DFT results

monoclinic Pt3Si, Ni substitutional on Pt (site 1 of 3), 1 out of 24 by r2SCAN meta-GGA → substitution energy E_sub 0.2 eV
(101)-oriented ThCr2Si2-type BaRh2As2 surface, film 3.8 angstroms in thickness by r2SCAN meta-GGA → DOS within ~0.2 eV of EF 1.089 states/eV per atom
MnFe3PtNi3 (P4mm), (110) surface, 3.7 Å film by r2SCAN meta-GGA → mean nearest-neighbour distance 2.433 angstrom, extent of the slab's atomic coordinates along the surface normal 2.112 angstrom, shortest interatomic distance 2.368 angstrom
(110)-oriented SrHN surface (I4mm), film 7.9 angstroms in thickness by HLE17 (remark: doubtful: the cell's symmetry or starting geometry may have kept it from a lower structure) → ionisation energy 3.0 eV
Sr5As3H (P6_3/mcm) by HSE06 hybrid DFT → calculated largest eigenvalue gap in the neighborhood of the Fermi level 1.281 eV, calculated HOMO-LUMO energy gap ΔEHL 1.281 eV
wakefieldite (yttrium orthovanadate) by HSE06 hybrid DFT → theoretical density 4.260 g/cm^3, mean nearest-neighbour distance 1.799 angstrom, length of lattice vector a 7.120 angstrom, unit cell dimension c 6.269 angstrom, average distance d_avg from Y to the 8 nearest atoms 2.367 angstrom; vs experimental value: density = 4.22 g/cm³ (298 K), a = 7.12, c = 6.29 Å (zircon)
Y2Pt8P (Cm), neutral vacancy on the Pt sublattice (site 2 of 5), 33-site supercell by r²SCAN+SOC → DOS within ~0.4 eV of EF 0.465 states/eV per atom
ordered SnS0.25Se1.75, Cl substitutional on Se (site 7 of 7) in a sheet, 1 out of 21 by r2SCAN meta-GGA (remark: doubtful) → substitution energy E_sub -0.7 eV
indium germanate (In2Ge2O7) (Fd-3m), Ga substitutional on Ge, 1 out of 8 by AM05 (remark: doubtful: the moment doesn't fit the electron count, so bands are partly filled on this k-mesh) → net spin magnetization integrated over the cell 0.879 μ_B, largest single-site spin moment (m_max) 0.056 μ_B
TiIr2Cu (P4/mmm), neutral Ir vacancy, 32-atom cell, from the pure elements by r2SCAN meta-GGA → ΔEf 2.0 eV
HfZrNi4Cu6 (Immm) by GGA-PBEsol → volume 13 Å^3/atom
lithium azide (LiN3) (R-3m) by GGA-PBEsol → volume 11 Å^3/atom